Simulation summary

Task: estimate the a calculation of effective masses (r2SCAN on HSE06's structure, without spin-orbit coupling) result for InSnSbO$_6$ (P312).
Answer: minimum eigenvalue of the hole effective-mass tensor 1.57 m_0, largest principal effective mass of holes 21.78 m_0, energy separation to the next band at the valence band maximum 0.21 eV, minimum vertical separation between the two lowest conduction bands near the CBM (r2SCAN) 5.00 eV and smallest separation ΔE$_{min}$ to the next band for near-edge hole states 0.00 eV

Q: What does r2SCAN+U give for KNaNiF$_6$ (F-43m)?
A: The density ρ is 3.29 g cm⁻³ and the formation energy with respect to competing phases is 30 meV/atom.

Q: What does r2SCAN+U give for SrNiO$_2$ (Fd-3m)?
A: The electron DOS mass is 0.35 m_0, the smallest vertical gap to the next band up among states near the conduction band edge is 0.69 eV, the m*$_e$ along the lightest axis is 0.56 m_0, the electron effective mass in the heaviest direction is 0.56 m_0, the splitting between the lowest and next conduction bands at the conduction band minimum is 1.10 eV and the m*$_{DOS}$,h is 3.21 m_0.

Task: estimate the DFT-r2SCAN result for WB$_2$O$_6$ (C2/c).
Answer: formation energy per atom -2.40 eV per atom